Calculations on cubic SrRuO$_3$ (at 5 GPa) with DFT-PBE yield an a of 3.922 angstrom, a D$_{calc}$ of 6.513 g cm⁻³ and an average nearest-neighbor distance ⟨d$_{NN}$⟩ of 2.124 angstrom. When SrRuO3 (orthorhombic, Pnma) at ambient pressure is measured, the density is 6.484 g/cm³.
Calculations on PdPb2 [I4/mcm] (+4.5% biaxial strain in the (001) plane) with DFT-r2SCAN yield an a of 7.251 angstrom, a lattice parameter c of 5.682 angstrom, a D$_{calc}$ of 11.58 g cm⁻³, an average nearest-neighbor distance ⟨d$_{NN}$⟩ of 2.990 angstrom, a minimum first-shell distance around Pd of 2.841 angstrom and a longest Pd–neighbour distance in the first coordination sphere of 3.064 angstrom. When unstrained PdPb2 (Fe2B type, I4/mcm) is measured, a = 6.835, c = 5.821 Å.